{"formula": "CaBi₂O₄", "sg": "Fdd2, orthorhombic", "xc": "GGA-PBEsol", "cell volume per atom [Å^3/atom]": 16.2}